First-principles data

[DFT-PBEsol] Ca-doped t-Hf0.5Zr0.5O2 (P42/nmc) with 3.12% cation substitution, 1.56% charge-compensating and 3.12% uncompensated O vacancies per O site, stress-free, one quasi-random Zr16Hf15CaO61 cell (remark: not checked against measurements; the tetragonal cell is distorted, and is tetragonal only on average; the atoms moved further after the cell was relaxed, which leaves some stress): average high-frequency dielectric constant ε_∞ = 5.79
[DFT (r2SCAN)] monoclinic (P21/c) HfO2 with Al on 12.5% of the cation sites and F on 6.25% of the anion sites, stress-free, one quasi-random Hf28Al4O60F4 cell (remark: not checked against measurements): average high-frequency dielectric constant ε_∞ = 4.28